{"formula": "Sc2Zn3Sn3", "sg": "Pmmm", "xc": "r2SCAN meta-GGA", "resistivity times mean free path along worst axis [×10⁻¹⁶ Ω m²]": 15.0}
{"formula": "La5GeBi4", "sg": "I4/m", "xc": "r²SCAN+rVV10", "resistivity times mean free path along worst axis [×10⁻¹⁶ Ω m²]": 36.2}
{"formula": "scandium magnesium carbide Sc3MgC4", "sg": "Immm", "xc": "r2SCAN meta-GGA", "resistivity times mean free path along worst axis [×10⁻¹⁶ Ω m²]": 42.1}
{"formula": "La2Ni4Ge3Sb", "sg": "P4mm", "xc": "r2SCAN meta-GGA", "resistivity times mean free path along worst axis [×10⁻¹⁶ Ω m²]": 14.1}